First-principles data

We ran r2SCAN+D3(BJ)-ATM on BaSrHfZrO6 (space group P4/nmm) and found that its relative energy vs. F-43m ordering is 0.505 meV atom⁻¹.